DFT results

compound	space group	functional	S-wave velocity of the polycrystalline material [km/s]	elastic Debye temperature θD [K]
B12C2LiNa	Pm, no. 6	PBEsol	8.570	1420
Co2PdNi2	I4/mmm	PBEsol	3.288	486.1